DD-RSH-CAM run on triclinic SnAg2BaSeS3 (P1, No. 1), nitrogen at the selenium position finished: (0/−) defect level above the top of the valence band = 0.04 eV, (0/−) defect level below the bottom of the conduction band = 1.65 eV